Computed values

## reaction Ir(C2H4)2(acac)(g) + 7/2 O2(g) → Ir(s) + 9 CO(g) + 15/2 H2(g), acac: acetylacetonate
CCSD(T) with measured sublimation enthalpies results
reaction enthalpy at 298 K: -7.85 eV